First-principles data

crystal & space group & system & functional & remark & E_f [eV] \\
\hline
ordered Cd₀.₃₇₅Hg₀.₂₅Zn₀.₃₇₅S & P3m1, #156 & neutral S vacancy (site 3 of 8), 48-site supercell, all Δμ = 0 relative to the elemental phases & SevenNet-0 (machine-learned potential) & - & 1.41 \\
ScHf₃Al₈ intermetallic & P3m1, #156 & neutral N interstitial, 36-site supercell, all Δμ = 0 relative to the elemental phases & MACE-MPA-0 (machine-learned potential) & - & -1.35 \\
CrPtPd₆ intermetallic & P4/mmm, #123 & neutral Pd vacancy (site 1 of 2), 32-site supercell, all Δμ = 0 relative to the elemental phases & HSE06 hybrid DFT & doubtful: it includes the strain energy of another functional's geometry & 1.17 \\
TaNb₄CN₄ & I4mm, #107 & neutral Nb vacancy (site 1 of 4), 50-site supercell, all Δμ = 0 relative to the elemental phases & r2SCAN-L & doubtful: it includes the strain energy of another functional's geometry & 0.78 \\